Q: What does r2SCAN+rVV10 give for manganese at the coherent interface between copper (111) and bilayer hexagonal BN (energetically preferred site, 0.66 nm² of interface per solute atom, 1:1 surface cells matched at 0°, mismatch strain of 0.7% and 0.7% taken up by BN) (remark: an idealized interface, with no sites tried inside the BN)?
A: The d_min(Mn-Cu) at the Mn solute is 2.57 Å, the d_min(Mn-N) at the Mn solute is 2.79 Å, the d_min(Mn-B) at the Mn solute is 3.20 Å, the Mn solute charge from Bader analysis is 0.72 e, the on-site moment of the Mn solute by Hirshfeld population analysis is 4.16 μB and the Voronoi volume of the Mn solute is 14.5 Å3.

Q: What does HSE06 give for a tungsten-on-boron substitution in cubic BN in #216 (zero net charge, N↑ − N↓ = 1) (remark: from a small supercell, whose images affect the defect strongly)?
A: The W-N bond length (2 nearest N atoms) is 1.85 Å and the interatomic distance r(W–N) to the 3rd through 4th closest N atoms is 1.93 Å.